formula, case, functional, remark, result
N on O's site near the interface of amorphous Al2O3 on amorphous In3GaZn2O8, "0.1 Å into the amorphous In3GaZn2O8 from interface 1, at a site bonded to 1 Al + 1 Ga + 1 In", HISS, one site in one model; includes a wider rearrangement of the stack; not converged with the cell's size; an unsure charge correction; its depth differs with its charge; the same calculation in HSE06 missed its lab check, transition level above valence band of amorphous In3GaZn2O8 (+5/+4) 1.48 eV
N_O defect near the interface between amorphous HfO2 and the amorphous In3GaZn2O8 beneath it, 6.4 Å into the a-In3GaZn2O8 from interface 1, HISS, one site in one model; a metastable level in HSE06; includes a wider rearrangement of the stack; its depth differs with its charge; the same calculation in HSE06 missed its lab check, transition level above valence band of amorphous In3GaZn2O8 (+4/+3) 1.91 eV